Computed values

We ran transition-state theory on r2SCAN+rVV10 on the reaction O-[C5H15N2Si]* + HfCl4 → O-HfCl3* + [C5H15N2Si]Cl at a full inhibitor layer of tris(dimethylamino)(methyl)silane (bound by SiMe(NMe2)3 + H* → SiC5H15N2* + C2H7N; 1.4 per nm²) on a-SiO2 slab with 4.1 surface OH per nm² (at a gas pressure of 10 Pa, in a 1.45 nm² simulation cell) (remark: not checked against measurements; an unconfirmed saddle; one patch of a glass that a learned potential made; other bonds change too; the slab has a lower form; with estimated vibrations) and found that its lg(A/s⁻¹) for the forward reaction of the adsorbed reactant, T = 250 °C is 13.1 and its log10 of the surface reaction rate constant relative to the adsorbed state, k in s⁻¹, T = 250 °C is -1.7.
When the reaction nPrCOOH → C4H7O2* + H* (by C-H scission; nPrCOOH = butanoic acid) on clean (110) facet of Mo (at a gas pressure of 10 Pa, in a 1.12 nm² simulation cell) is calculated with transition-state theory on r2SCAN+rVV10 (remark: this method missed its lab check on sticking probabilities; with estimated vibrations), the lg(A/s⁻¹) for the forward reaction of the adsorbed reactant, T = 250 °C is 12.9 and the log10 of the surface reaction rate constant relative to the adsorbed state, k in s⁻¹, T = 250 °C is 9.1.
When the reaction [C6H5N]H* + Ta(NMe2)5 → [C6H5N]Ta(NMe2)4* + HNMe2 (Ta(NMe2)5 = pentakis(dimethylamido)tantalum) at a full inhibitor layer of aniline (bound by aniline → C6H6N* + ½ H2; 1.9 per nm²), less one molecule per cell, on bare Ru(0001) (1.57 nm² cell, gas at 10 Pa) is calculated with transition-state theory on r2SCAN+rVV10 (remark: not checked against measurements; with estimated vibrations), the lg(A/s⁻¹) for the forward reaction of the adsorbed reactant, T = 250 °C is 9.0 and the log10 of the surface reaction rate constant relative to the adsorbed state, k in s⁻¹, T = 250 °C is -0.7.
When the reaction hexyne → C6H9* + H* (by C-H scission, with the H going to the surface's N; hexyne = 3-hexyne) on clean TiN(100) surface (at a gas pressure of 10 Pa, in a 1.16 nm² simulation cell) is calculated with transition-state theory on r2SCAN+rVV10 (remark: this method missed its lab check on sticking probabilities; with estimated vibrations), the lg(A/s⁻¹) for the forward reaction of the adsorbed reactant, T = 250 °C is 12.6 and the log10 of the surface reaction rate constant relative to the adsorbed state, k in s⁻¹, T = 250 °C is 1.2.
We ran transition-state theory on r2SCAN+rVV10 on the reaction O-H* + HfCp(OMe)3 → O-Hf(OMe)3* + CpH (HfCp(OMe)3 = (cyclopentadienyl)trimethoxohafnium) at a full inhibitor layer of bis(dimethylamino)dimethylsilane (bound by SiMe2(NMe2)2 + H* → SiC4H12N* + C2H7N; 1.7 per nm²), less one molecule per cell, on a-HfO2 slab with 6.7 surface OH per nm² (at a gas pressure of 10 Pa, in a 1.19 nm² simulation cell) (remark: not checked against measurements; a higher saddle may lie on the way; one patch of a glass that a learned potential made; with estimated vibrations) and found that its lg(A/s⁻¹) for the forward reaction of the adsorbed reactant, T = 250 °C is 13.1 and its log10 of the surface reaction rate constant relative to the adsorbed state, k in s⁻¹, T = 250 °C is 0.3.
When the reaction BuPO3H2 → C4H10O3P* + H* (by C-H scission; BuPO3H2 = butylphosphonic acid) on clean (111) facet of Cu (at a gas pressure of 10 Pa, in a 1.48 nm² simulation cell) is calculated with transition-state theory on r2SCAN+rVV10 (remark: this method missed its lab check on sticking probabilities; with estimated vibrations), the lg(A/s⁻¹) for the forward reaction of the adsorbed reactant, T = 250 °C is 13.1 and the log10 of the surface reaction rate constant relative to the adsorbed state, k in s⁻¹, T = 250 °C is -0.1.
We ran transition-state theory on r2SCAN+rVV10 on the reaction [C6H5N]H* + MoCl5 → [C6H5N]MoCl4* + HCl at a full inhibitor layer of aniline (bound by aniline + OH* → C6H6N* + H2O; 3.6 per nm²) on model of the native oxide film on cobalt, wurtzite CoO(0001) with bridging OH at a surface density of 5.7 nm⁻² (at a gas pressure of 10 Pa, in a 1.40 nm² simulation cell) (remark: not checked against measurements; from a constrained structure, not a true saddle; its electronic state is in doubt; the adsorbed precursor is ionized, so this holds only at about one per cell; with estimated vibrations) and found that its lg(A/s⁻¹) for the forward reaction of the adsorbed reactant, T = 400 °C is 12.1 and its log10 of the surface reaction rate constant relative to the adsorbed state, k in s⁻¹, T = 400 °C is 7.6.
We ran transition-state theory on r2SCAN+rVV10 on the reaction C6H11* + H2 → C6H12 + H* at a full inhibitor layer of 3-hexyne (bound by hexyne + H* → C6H11*; 2.7 per nm²) on a-TiO2 slab with 4.1 surface OH per nm² (at a gas pressure of 10 Pa, in a 1.46 nm² simulation cell) (remark: this method missed its lab check on layers' densities and losses; one patch of a glass that a learned potential made; with estimated vibrations) and found that its lg(A/s⁻¹) for the forward reaction of the adsorbed reactant, T = 250 °C is 10.1 and its log10 of the surface reaction rate constant relative to the adsorbed state, k in s⁻¹, T = 250 °C is -19.0.